Calculated properties

Ce2SO3 in #224
functional: r2SCAN
volume: 16.0 Å³ per atom

Mo3WS6 in #6
functional: SOGGA11
volume: 16.0 Å³ per atom

AlB2-type TiB2
functional: SCAN
density of states within about 0.4 eV of the Fermi level: 0.138 states/eV per atom

Cs2LiMnO4 in #36, Fe_Mn defect, 1 of 4 replaced
functional: GW (G₀W₀@r2SCAN)
calculated widest gap near the Fermi level: 3.215 eV
calculated gap between filled and empty levels: 3.215 eV